DFT results

Task: estimate the r²SCAN result for the point defect Li_Nb in L21 NbRu2Al (x_Li = 25%).
Answer: cell length a 6.095 Å, mean dopant–neighbour distance over the 8 closest atoms 2.614 Å and ΔV_atom/V_atom -2.853 %

Task: estimate the HSE06 result for Hf5Co4Pd (P4/mmm).
Answer: computed VBM–CBM gap 0.00 eV

Task: estimate the optPBE-vdW result for the point defect S_N (site 2 of 2) in N1 Ta2 (P-31m, trigonal) (substituted fraction x = 1/9).
Answer: density of electronic states g(E) within roughly 0.4 eV on either side of the Fermi level 0.433 states/eV per atom

Task: estimate the GGA-PBEsol result for Cu4 Ge2 S3 Se1 Te4 Zn2 (Cm, monoclinic).
Answer: cell volume per atom 22.6 Å^3/atom